First-principles data

| crystal | method | r2SCAN harmonic volumetric specific heat at 298 K [MJ/(m³·K)] |
|---|---|---|
| antifluorite lithium oxide | r2SCAN | 3.57 |